Calculated properties

(001)-oriented Ca2NF surface (Fd-3m), 7.4-Å-thick slab by PBEsol+D3(BJ) → ionization potential (IP) 2.32 eV
GdB2 (P6/mmm) by r2SCAN → total magnetic moment per atom 2.48 μ_B/atom